Computed values

We ran DFT-r2SCAN on YTi₂Fe₉ (R-3m) and found that its density ρ is 6.83 g cm⁻³, its energy above the convex hull of competing phases is 4 meV per atom, its cohesive energy per atom is 4.73 eV atom⁻¹ and its N(EF) is 0.41 per eV per atom.
When AgIn₃Sb₂Te₂ (P-4m2) is calculated with DFT-r2SCAN, the density ρ is 5.69 g cm⁻³, the energy above the convex hull of competing phases is 7 meV per atom and the cohesive energy per atom is 2.77 eV atom⁻¹.